Computed values

formula	space group	case	theory	result
monoclinic Ge₂COS	Cc	biaxially strained by -1.5% in the (001) plane	PBE0@PBE	computed band gap 3.3 eV
Si8CGe7	C2	-	PET-MAD-S 1.6 (machine-learned potential)	VRH shear modulus G 58.65 GPa; aggregate Young's modulus Y (VRH) 144.2 GPa; νH 0.230; Vickers hardness HV from an empirical formula 8.856 GPa; polycrystalline longitudinal sound velocity 6.499 km/s; vt (polycrystal) 3.850 km/s
monoclinic ordered Ga₁.₅Al₀.₅BN₃	Cm	under an applied pressure of 8 GPa	PBEsol	V/N 9 Å^3/atom
Na6BiSbO8	P2	-3% biaxial strain in the (100) plane	PBEsol	largest O–ligand distance in the first coordination shell 2.443 Å; εzz (z normal to the (100) plane) 1.546 %